DFT results

the RPA on formation and cohesion (on r²SCAN's orbitals) gives Mg4In2Ga5 in P2/m a RPA cohesive energy of 2.26 eV/atom.

the RPA on formation and cohesion (on r²SCAN's orbitals) gives TaPt2 in Cmcm a RPA cohesive energy of 7.21 eV/atom and an energy of formation from the elements within the RPA of -0.804 eV/atom.

the RPA on formation and cohesion (on r²SCAN's orbitals) predicts that Al2SnO5 in Cmcm has a RPA cohesive energy of 5.52 eV/atom.

the RPA on formation and cohesion (on r²SCAN's orbitals) predicts that BaSbO2I in Cmcm has a RPA cohesive energy of 4.22 eV/atom and an energy of formation from the elements within the RPA of -2.10 eV/atom.

the RPA on formation and cohesion (on r²SCAN's orbitals) gives Li2Ni2Si in R-3m a RPA cohesive energy of 3.46 eV/atom and an energy of formation from the elements within the RPA of -0.294 eV/atom.

the RPA on formation and cohesion (on r²SCAN's orbitals) gives Zr3Se4 in Cmmm a RPA cohesive energy of 5.36 eV/atom.

the RPA on formation and cohesion (on r²SCAN's orbitals) gives Y2Pt2O7 in Fd-3m a RPA cohesive energy of 5.57 eV/atom and an energy of formation from the elements within the RPA of -2.22 eV/atom.

the RPA on formation and cohesion (on r²SCAN's orbitals) gives YPd2Al in P63/mmc a RPA cohesive energy of 4.65 eV/atom and an energy of formation from the elements within the RPA of -0.99 eV/atom.

the RPA on formation and cohesion (on r²SCAN's orbitals) predicts that Cu2GaAlSe4 in I-4 has a RPA cohesive energy of 3.48 eV/atom and an energy of formation from the elements within the RPA of -0.738 eV/atom.

the RPA on formation and cohesion (on r²SCAN's orbitals) gives LiCa2Ge2 in C2/m a RPA cohesive energy of 3.01 eV/atom and an energy of formation from the elements within the RPA of -0.56 eV/atom.

the RPA on formation and cohesion (on r²SCAN's orbitals) predicts that Ca2Ga7Ge in P-4m2 has a RPA cohesive energy of 2.92 eV/atom and an energy of formation from the elements within the RPA of -0.32 eV/atom.

the RPA on formation and cohesion (on r²SCAN's orbitals) gives Ag2MgSiSe3S in Cm a RPA cohesive energy of 3.29 eV/atom and an energy of formation from the elements within the RPA of -0.65 eV/atom.